Simulation summary

With HSE06 hybrid DFT, we obtain for the (10-10) facet of SrNiCu2 (space group R-3m, No. 166) (3.6 Å thick) a computed Eg of 0.00 eV. With HSE06 hybrid DFT, we obtain for the (11-20) facet of TaMo5 (space group P-3m1, No. 164) (6.7 Å thick) a work function of 4.78 eV. Calculations on an In_{Al}^{0} center (site 1 of 2) in Sc2InAl2N5 (space group Imm2, No. 44) (50-atom supercell) with HSE06 hybrid DFT yield a computed width of the largest electronic gap close to EF of 2.661 eV and a computed occupied-unoccupied gap of 2.661 eV. With GGA-PBEsol, we obtain for a slab model of the (10-10) surface of YRhZn (film thickness ~12 Å, plane indexed on the ordered lattice, Ir replacing the outermost Rh atoms) a N(E) within ~0.2 eV of EF of 0.393 states/eV per atom.